DFT results

Compound  Symmetry  Theory  Remark  Bulk modulus [GPa]  experimental value
Pb3SiO8  Cmmm  PBEsol  -  156  -
KTlS  #11  PBEsol  -  19  -
Pb2Cd2SeTe3  Pm  SevenNet-0 (machine-learned potential)  -  25  -
LaFeIrSi2  #119  HSE06  -  138  -
ordered Hg0.125Zn0.875Te  #156  PBEsol  -  49  -
ordered CdSi0.5Ge0.5P2  #82  PET-OMAD-S (machine-learned potential)  -  76  -
YLu3Zn2In2  #107  SevenNet-l3i5 (machine-learned potential)  doubtful: it relaxed to a cell whose proportions differ from the given one's by over 8%  61  -
ordered Hf0.5Ti0.5NiW  #44  PBEsol  -  206  -
Ga6N2P2BiSb  #1  PBEsol  -  81  -
AlP  Cmc21  PBEsol  -  87  AlP (F-43m): bulk modulus 95 GPa
BaIr2Pd  #160  MACE-MPA-0 (machine-learned potential)  -  76  -
MgVGe  #129  PET-MAD-S 1.6 (machine-learned potential)  -  92  -